Calculated properties

4H-SiC, defect pair of F at an interstitial site and a S substitutional on C, 4H polytype, charge +1, on the C site with 4 Si at 1.88 to 1.90 Å, atom: S with 4 Si at 2.10 to 2.25 Å and 1 F at 2.23 Å, part of the defect / HSE06 ΔSCF on r²SCAN geometries (remark: such values missed their lab check, which had only other elements) / core-level S 2p binding-energy shift (relative to S on C's site at charge +2) -0.62 eV